{"formula": "LaPdSn", "sg": "P-62m", "case": "(10-10) surface, 6.6 Å film", "xc": "TM", "remark": "doubtful", "density of states within about 0.2 eV of the Fermi level [states/eV per atom]": 0.793}